DFT results

1. sodium(110) on top of BaO-terminated barium titanate (001): r²SCAN+rVV10 (remark: this method failed a lab check: a work of adhesion's change between two substrates) work of separation 0.35 J m-2, interfacial work of adhesion (bounded above by 2γ of the metal) 0.35 J m-2, equilibrium wetting angle θ<sub>eq</sub> 70 °
2. tantalum(110) on top of niobium monoxide (110): r²SCAN+rVV10 work of separation 3.91 J m-2, interfacial work of adhesion (bounded above by 2γ of the metal) 3.91 J m-2, equilibrium wetting angle θ<sub>eq</sub> 68 °, metal–substrate distance 1.52 Å